Calculated properties

formula  case  method  remark  result
amorphous InGaZnO_x (In/Ga/Zn molar ratio 3/1/2)  O atom (bonded to 2 In and 2 Ga; to 2 In and 1 Ga without the defect; 2.31 Å from the defect) at an O vacancy (charge +2; the missing O was bonded to 1 In, 2 Ga and 1 Zn; nearest metals Zn at 2.0 Å, In at 2.1 Å, Ga at 2.2 Å, Ga at 2.3 Å and In at 3.7 Å)  HSE06 on r2SCAN geometries  such values missed their lab check; a learned potential made the glass; includes a lasting rearrangement of the glass  ¹⁷O quadrupole coupling constant (C_Q) 5.11 MHz
Pt in place of one Si atom in the top plane of the Si-terminated ZrSi2(021) surface  axes c < a < b  BEEF-vdW on rescaled rev-vdW-DF2 geometries  the same calculation in rev-vdW-DF2 missed its lab check on pure metals  substitutional energy of Pt at the Si site (μ_Pt and μ_Si from the pure solids) -0.13 eV; segregation energy E_seg with respect to the same type of site at a depth of 5.6 Å (negative if this site is favoured) -0.57 eV
reaction Ni(tmeda)* → Ni(CH3N(CH3)CH2CHN(CH3)CH3)* + H* on Ni-terminated δ-Ni2Si(100) (axes b < a < c)  tmeda: tetramethylethylenediamine  optB88-vdW//rev-vdW-DF2  the same calculation in rev-vdW-DF2 missed its lab check; the barrier may be too low, as DFT didn't follow the whole path  forward barrier Ea,fwd, referenced to the adsorbed reactant 1.25 eV
amorphous ternary oxide containing indium and gallium in a mole ratio of 2 to 1  In atom (neighbours O at 2.06, 2.18, 2.21, 2.34 and 2.52 Å; H at 1.76 Å; nearest metal Ga at 3.25 Å; 1.76 Å from the defect) at interstitial H (charge -1; as H on metal; nearest metals In at 1.8 Å, In at 2.2 Å, Ga at 2.3 Å, In at 2.6 Å and Ga at 3.5 Å)  HSE06 ΔSCF on r2SCAN geometries  not checked against measurements; a learned potential made the glass; usually not the lowest form at this charge; without the cell's charged background, about 0.2 eV higher per unit of positive charge  In 3d BE shift vs. mean In BE of the defect-free film -0.09 eV